Crystal; Symmetry; Method; Mean bond length at the Bi site for 9-fold coordination [Å]
Mg4La4Bi3SbO2; Amm2; r2SCAN meta-GGA; 3.214